With rev-vdW-DF2, we obtain for the surface reaction Al(CH3)2* + RuCl4* ⟶ Al(CH3)2Cl* + RuCl3* on the Al-terminated RuAl(100) slab a Ru-Cl distance in the transition state (breaking bond) of 2.71 Å, a Al-Cl distance in the transition state (forming bond) of 2.71 Å, a magnitude of the transition state's imaginary frequency (rigid slab) of 170 cm-1, a net Bader charge on the adsorbate in the transition state of -2.63 e and a zero-point correction to the forward barrier of -0.02 eV.
Calculations on RuCl2(CO)3* + AlH3* → RuCl(CO)3* + AlH3Cl* on Ru(0001) with rev-vdW-DF2 (remark: the saddle has no imaginary mode on a rigid slab; the saddle is mainly another motion than the bond's breaking) yield a Ru-Cl distance in the transition state (breaking bond) of 3.00 Å, a Cl-Al distance in the transition state (forming bond) of 2.57 Å, a net Bader charge on the adsorbate in the transition state of -0.90 e and a zero-point correction to the forward barrier of -0.02 eV.